Computed values

formula & space group & case & functional & theoretical E_g^dir [eV] & expt. \\
\hline
GeSe2 & I-42d & - & PBE & 1.674 & GeSe2 (P21/c): band gap = 2.5 eV (crystalline) \\
K2NaAlF6 & Fm-3m & +3% biaxial strain in the (110) plane, other dimensions held & PBE+D3 & 6.547 & - \\
Sr2ZrTiO6 & I4/m & under 2 GPa & r2SCANh & 3.934 & - \\
CuI & P3m1 & - & LDA & 1.454 & CuI (F-43m): band gap = 2.95 eV (298 K) \\